| Formula | Case | Method | Minimum C-C bond distance at the defect site [Å] | net spin magnetic moment [Bohr magnetons] |
|---|---|---|---|---|
| 4H-SiC | C(i)-C(Si) associate, 4H host, defect with charge +2 and Cs point-group symmetry | r2SCAN | 1.401 | 0 |